DFT results

4H-SiC in P63mc, C on Si's site next to Cl on C's site, on the hexagonal site of C and the quasi-cubic site of Si, net spin 0 μB at charge +3 and 1 μB at charge +2, in a metastable form at charge +2 by r2SCAN meta-GGA (remark: such values missed their lab check) => relaxation energy (charge +3, from the geometry of charge +2) 0.37 eV, Huang Rhys factor (charge +3, from the geometry of charge +2) 4.6, effective phonon energy (charge +3, along the +3/+2 configuration coordinate) 74 meV, relaxation energy (charge +2, from the geometry of charge +3) 0.34 eV, Huang Rhys factor (charge +2, from the geometry of charge +3) 4.4, effective phonon energy (charge +2, along the +3/+2 configuration coordinate) 70 meV
diamond-cubic Ge in Fd-3m, Bi on Ge's site next to P on Ge's site, net spin 1 μB at charge +1 and 0 μB at charge 0 by HSE06 hybrid DFT (remark: one charge is never the lowest (negative U); it has rearranged away from the named sites; from an extrapolated curve; such values missed their lab check) => relaxation energy (charge +1, from the geometry of charge 0) 0.65 eV, relaxation energy (charge 0, from the geometry of charge +1) 0.44 eV
monoclinic ZrO2 in P21/c, Sc on Zr's site, net spin 2 μB at charge +1 and 1 μB at charge 0, in a metastable form at charge 0 by HISS (remark: the same atoms are lower as another defect; from an extrapolated curve; such values missed their lab check) => relaxation energy (charge +1, from the geometry of charge 0) 1.39 eV, Huang Rhys factor (charge +1, from the geometry of charge 0) 35
beta-Si₃N₄, pair made of P at the Si position and P at the Si position (P_Si–P_Si), net spin 0 μB at charge 0 and 1 μB at charge -1 by DD-r²SCAN (remark: it has rearranged away from the named sites; one charge is never the lowest (negative U); such values missed their lab check) => relaxation energy (charge 0, from the geometry of charge -1) 2.23 eV, Huang Rhys factor (charge 0, from the geometry of charge -1) 30, effective phonon energy (charge 0, along the 0/-1 configuration coordinate) 70 meV, effective phonon energy (charge -1, along the 0/-1 configuration coordinate) 37 meV, emission width at 0 K (hole capture at charge -1) 0.67 eV
sphalerite ZnTe, Sc at the Zn position (Sc_Zn), net spin 0 μB at charge +1 and 1 μB at charge 0 by HISS (remark: such values missed their lab check) => relaxation energy (charge +1, from the geometry of charge 0) 0.22 eV, Huang Rhys factor (charge +1, from the geometry of charge 0) 12, effective phonon energy (charge +1, along the +1/0 configuration coordinate) 16 meV, relaxation energy (charge 0, from the geometry of charge +1) 0.22 eV, Huang Rhys factor (charge 0, from the geometry of charge +1) 12, effective phonon energy (charge 0, along the +1/0 configuration coordinate) 16 meV
diamond (C), substitutional W impurity (W_C), net spin 1 μB at charge -1 and 0 μB at charge -2, in a metastable form at charge -1 by HSE06 hybrid DFT (remark: such values missed their lab check) => relaxation energy (charge -1, from the geometry of charge -2) 0.33 eV, Huang Rhys factor (charge -1, from the geometry of charge -2) 9.7, effective phonon energy (charge -1, along the -1/-2 configuration coordinate) 34 meV, relaxation energy (charge -2, from the geometry of charge -1) 0.38 eV, Huang Rhys factor (charge -2, from the geometry of charge -1) 11, effective phonon energy (charge -2, along the -1/-2 configuration coordinate) 35 meV
monoclinic Ga₂O₃, vanadium at the Ga position, on the Ga site with 4 O neighbours at a mean 1.84 Å, net spin 0 μB at charge +2 and 1 μB at charge +1, in a metastable form at charge +1 by DD-r²SCAN (remark: such values missed their lab check) => relaxation energy (charge +2, from the geometry of charge +1) 1.36 eV, Huang Rhys factor (charge +2, from the geometry of charge +1) 26, effective phonon energy (charge +2, along the +2/+1 configuration coordinate) 47 meV, relaxation energy (charge +1, from the geometry of charge +2) 1.42 eV, Huang Rhys factor (charge +1, from the geometry of charge +2) 27, effective phonon energy (charge +1, along the +2/+1 configuration coordinate) 47 meV
cuprite Cu₂O, interstitial H atom (Hᵢ), net spin 0 μB at charge +1 and 1 μB at charge 0, in a metastable form at charge 0 by DD-r²SCAN (remark: from an extrapolated curve; such values missed their lab check) => relaxation energy (charge 0, from the geometry of charge +1) 0.76 eV